CuCdAlS₃ [Cm]
functional: SevenNet-l3i5 (machine-learned potential)
bulk modulus: 64 GPa

NaGaSi [P4/nmm]
functional: MACE-MPA-0 (machine-learned potential)
bulk modulus: 30 GPa

Ru₂Co₂Ag [I4mm]
functional: PET-OMat-S (machine-learned potential)
bulk modulus: 171 GPa

Li₂Ga₂O₃Te [C2]
functional: SevenNet-0 (machine-learned potential)
bulk modulus: 45 GPa

Zr₄Mn₂Ir₄NiPtAl₄ [I-42m]
functional: MACE-MPA-0 (machine-learned potential)
bulk modulus: 169 GPa

Nb₄C₃P [R-3m]
functional: GGA-PBEsol
bulk modulus: 267 GPa

Ag₃CuAl₄Te₈ [P-4]
functional: PET-OMat-S+D3(BJ) (machine-learned potential)
bulk modulus: 51 GPa

Sc₃As₂S [P-3m1]
functional: PET-MAD-S 1.6 (machine-learned potential)
bulk modulus: 85 GPa

Ga₂Al₂NSb₃ [C2]
functional: MACE-MPA-0 (machine-learned potential)
bulk modulus: 66 GPa

IrNi₅ [Cmmm]
functional: SevenNet-0 (machine-learned potential)
bulk modulus: 241 GPa

Mg₂GaN [R-3m]
functional: r²SCAN
bulk modulus: 68 GPa

Cd5Zn2Se2Te5 [R3m]
functional: Stillinger-Weber (force field)
bulk modulus: 49 GPa

V₂Pd₂GeSi [Pmc2₁], in the Ta₂Pd₂GeSi lattice
functional: PET-OMat-S (machine-learned potential)
bulk modulus: 117 GPa

BeZn₃SSe₃ [Cm]
functional: PET-OMat-S (machine-learned potential)
bulk modulus: 62 GPa

CdTiN₂ [I-42d]
functional: MACE-MPA-0 (machine-learned potential)
bulk modulus: 141 GPa

MgCd₂ZnTe₄ [P-42m]
functional: GGA-PBEsol
bulk modulus: 42 GPa

Cu₂ZnGeTe₄ [Ama2]
functional: MACE-MPA-0 (machine-learned potential)
bulk modulus: 44 GPa

VRh [P4/mmm]
functional: MACE-MPA-0 (machine-learned potential)
bulk modulus: 216 GPa

Mn2Co4SiGe [P4/mmm]
functional: SevenNet-0 (machine-learned potential)
bulk modulus: 192 GPa

RhCoNi₂Pt₂ [Cm]
functional: MACE-MPA-0 (machine-learned potential)
bulk modulus: 219 GPa

LaCrO4 [C2/c]
functional: MACE-MPA-0 (machine-learned potential)
bulk modulus: 119 GPa

Pd₂PtAuZn [Cmcm]
functional: GGA-PBEsol
bulk modulus: 199 GPa

MgCdScN [R3m]
functional: GGA-PBEsol
bulk modulus: 72 GPa

Ti₅Co₄Pt [P4/mmm]
functional: SevenNet-0 (machine-learned potential)
bulk modulus: 164 GPa